Simulation summary

* adsorbate-free Si(001)-(2x1), band of the Si-O stretch of OH bonded to Si (mixed with the motion of the slab's own bonds; bend of OH bonded to Si; one mode per cell) at the reacting site after the step H2O(g) → OH* + H* (at the two atoms of one dimer (bare Si and bare Ge)), 2.4 nm² cell: r2SCAN+rVV10 (remark: not checked against measurements; the product may have lower forms) infrared intensity (per cell, field normal to the surface) 0.6 km/mol
* hydroxylated α-Al$_{2}$O$_{3}$(0001) with a bridging OH density of 15.3 nm⁻², band of the O-H stretch of hydrogen-bonded OH bonded to two Al (the higher in wavenumber of 2 such; one mode per cell) at the reacting site after the step O-H* + (O)2MoF4* → (O)3MoF3* + HF (earlier: MoF6 binds at O-H and loses F as HF, then the grafted group loses F as HF to another O-H), 1.4 nm² cell: DFT-PBEsol (remark: not checked against measurements; the product may have lower forms; rough, from few k-points) infrared intensity (per cell, summed over both in-plane directions) 600 km/mol
* hydroxylated α-cristobalite SiO$_{2}$(101) (single silanols, 4.9 OH/nm²), band of the antisymmetric C-H stretch of CH3 bonded to C (2 modes per cell) at the reacting site after the step O-H* + Hf(MeCp)2Me(OMe) → O-Hf(MeCp)Me(OMe)* + MeCpH, 1.6 nm² cell: DFT-PBEsol (remark: not checked against measurements; the product may have lower forms; rough, from few k-points) infrared intensity (per cell, summed over both in-plane directions) 11 km/mol
* adsorbate-free Ge(100) with tilted dimers in a p(2×2) arrangement, band of the Hf-N stretch of N bonded to two C, Ge and Hf (mixed with the skeletal bend at N bonded to two C, Ge and Hf; skeletal bend at Ge bonded to three Ge and N; one mode per cell) at the reacting site after the step Hf(NMe2)4 → Hf(NMe2)3* + NMe2*, 1.3 nm² cell: DFT-PBEsol (remark: not checked against measurements; another conformer than in r2SCAN+rVV10; the product may have lower forms; rough, from few k-points) infrared intensity (per cell, summed over both in-plane directions) 370 km/mol
* InGaZnO$_{4}$ (amorphous, surface OH: 6.9 nm⁻²), band of the Al-C stretch of CH3 bonded to Al (mixed with the skeletal bend at Al bonded to C and three O; rock of CH3 bonded to Al; one mode per cell) at the reacting site before the step O-AlMe(OiPr)* + H2O → O-Al(OH)(OiPr)* + CH4 (earlier: AlMe2(OiPr) monomer binds at O-H and loses Me as CH4), 1.2 nm² cell: r2SCAN+rVV10 (remark: not checked against measurements; one small patch, and a learned potential made the glass) infrared intensity (per cell, field normal to the surface) 24 km/mol
* β-Si3N4(0001) with 6.0 NH2 and 6.0 NH per nm², band of the antisymmetric N-H stretch of weakly hydrogen-bonded NH2 bonded to Hf and Si (the higher in wavenumber of 2 such; one mode per cell) at the reacting site after the step N-H* + N-Hf(NH2)3* → (N)2Hf(NH2)2* + NH3 (earlier: HfCl4 binds at N-H and loses Cl as HCl, then NH3 replaces the grafted group's Cl with NH2, releasing HCl (three times)), 1.5 nm² cell: DFT-PBEsol (remark: not checked against measurements; the product may have lower forms; rough, from few k-points) infrared intensity (per cell, summed over both in-plane directions) 42 km/mol
* bare Si$_{0.25}$Ge$_{0.75}$(001)-2×1, band of the Si-H stretch of SiH bonded to two Ge and Si (one mode per cell) at the reacting site after the step SiH3CH3(g) → SiH2CH3* + H* (at the two atoms of one dimer (bare Si and bare Si)), 2.5 nm² cell: DFT-PBEsol (remark: not checked against measurements; the product may have lower forms; rough, from few k-points) infrared intensity (per cell, summed over both in-plane directions) 8.2 km/mol
* pristine Ru(0001), band of the bend of CH bonded to two C and N (mixed with the rock of CH3 bonded to C; the lower in wavenumber of 2 such; 2 modes per cell) at the reacting site after the step SiH3(NiPr2) → SiH3* + NiPr2*, 1.0 nm² cell: rev-vdW-DF2 (remark: not checked against measurements; the product may have lower forms) infrared intensity (per cell, field normal to the surface) 0.3 km/mol
* hydroxyl-terminated monoclinic HfO$_{2}$(-111) with 2.3 terminal and 2.3 bridged OH per nm², band of the torsion of OH bonded to Hf (one mode per cell) at the reacting site before the step O-H* + O-MoO2Cl* → (O)2MoO2* + HCl (earlier: MoO2Cl2 binds at O-H and loses Cl as HCl), 1.3 nm² cell: rev-vdW-DF2 (remark: not checked against measurements; other bonds also changed, which the equation doesn't show) infrared intensity (per cell, field normal to the surface) 57 km/mol
* pristine Ir(111), band of the in-plane vibration of H bonded to three Ir (the lower in wavenumber of 2 such; one mode per cell) at the reacting site before the step OMe* + H* → MeOH (earlier: MeOH dissociates at a bond to H), 1.0 nm² cell: r2SCAN+rVV10 (remark: not checked against measurements) infrared intensity (per cell, field normal to the surface) 0.0 km/mol
* anatase TiO$_{2}$(001) covered with terminal (on-top) OH at 4.7 per nm², band of the torsion of OH bonded to Ti (mixed with the bend of OH bonded to Ti; the higher in wavenumber of 2 such; one mode per cell), 1.3 nm² cell: DFT-PBEsol (remark: not checked against measurements; the real surface's full reconstruction is left out) infrared intensity (per cell, field normal to the surface) 0.2 km/mol